Calculated properties

Compound & Case & Method & Remark & Quadrupole coupling C_Q of ¹¹⁵In [MHz] \\
\hline
amorphous In-Zn oxide (In:Zn = 2:1) & In atom (bonded to 5 O; 3.64 Å from the defect) at an O vacancy holding two H (charge +2; as one H on metal and a hydroxyl; the missing O was bonded to 2 In and 2 Zn; nearest metals Zn at 2.2 Å, In at 2.2 Å, Zn at 2.3 Å, In at 2.6 Å and In at 2.9 Å) & LAK on r²SCAN geometries & such values missed their lab check, which had only other elements; a learned potential made the glass; includes a lasting rearrangement of the glass & -235 \\
amorphous In-Zn oxide (In:Zn = 5:1) & In atom (bonded to 6 O; 2.83 Å from the defect) at two interstitial H from a split H2 (charge 0; as one H on metal and a hydroxyl; the metals nearest to either H are In at 1.8 Å, Zn at 2.3 Å, In at 2.6 Å, In at 2.8 Å and In at 3.2 Å) & LAK on r²SCAN geometries & such values missed their lab check, which had only other elements; a learned potential made the glass; the sign means little, as η is near 1 & 234 \\